Simulation summary

With ωB97X-D3(BJ), we obtain for the Al(CH2)(CH3)Cl + HBr abstraction channel of the gas-phase Br + Al(CH3)2Cl reaction a Hirshfeld partial charge on the Al atom of the first product of 0.55 e, a r_Br–H (new bond in product 2) of 1.42 Å, a Mayer bond order (MBO) of the newly formed Br–H bond in the second product of 0.99 and a Br Hirshfeld charge (product 2) of -0.10 e.